First-principles data

1. cubic Ba₂MgWO₆ (100) on an orthorhombic YCuS₂ (100) substrate: r2SCAN+rVV10 with HSE06 band edges E_v(Ba₂MgWO₆) - E_v(YCuS₂) -3.19 eV, E_c(Ba₂MgWO₆) - E_c(YCuS₂) -1.55 eV
2. Fd-3m Si(111) on R-3m RbHoO2(10-14): r2SCAN+rVV10 with HSE06 band edges (remark: 4f levels left out) E_v(Si) - E_v(RbHoO₂) 2.09 eV, E_c(Si) - E_c(RbHoO₂) -1.86 eV
3. hexagonal Br1 La5 Si3 (space group P6₃/mcm, hexagonal): r2SCAN+rVV10 largest atom-resolved magnetic moment 0.28 μ_B, magnetic polarization J 0.09 T, absolute spin polarisation at the Fermi level 75 %
4. Pca21 ZrO2(210) on C2/c BiO2(100): r2SCAN+rVV10 separation work 1.17 J m-2, shortest film–substrate distance 2.07 Å, interfacial dipole energy 1.12 eV